DFT results

1. BaBe2N2 (space group I4/mcm): r²SCAN+rVV10 shear modulus 65 GPa, modulus of elasticity in tension 162 GPa